{"compound": "gallium(II) sulfide (GaS)", "space_group": "R-3m", "method": "r2SCAN", "VB1–VB2 splitting at the VBM [eV]": 1.57}
{"compound": "Bi2Ga4S9", "space_group": "P21/m", "method": "a calculation of effective masses (r2SCAN on HSE06+D3's structure, without spin-orbit coupling)", "VB1–VB2 splitting at the VBM [eV]": 0.08}
{"compound": "Li10P2S12Si", "space_group": "P42mc", "method": "a calculation of effective masses (r2SCAN on HSE06's structure, without spin-orbit coupling)", "VB1–VB2 splitting at the VBM [eV]": 0.11}
{"compound": "zinc tetraborate (ZnB4O7)", "space_group": "Cmcm", "method": "a calculation of effective masses (r2SCAN on HSE06's structure, without spin-orbit coupling)", "VB1–VB2 splitting at the VBM [eV]": 0.42}
{"compound": "CaPbTe2", "space_group": "P4/mmm", "method": "r2SCAN", "VB1–VB2 splitting at the VBM [eV]": 0.82}
{"compound": "Cu2GeS4Sr", "space_group": "P3121", "method": "a calculation of effective masses (r2SCAN on HSE06's structure, without spin-orbit coupling)", "VB1–VB2 splitting at the VBM [eV]": 0.07}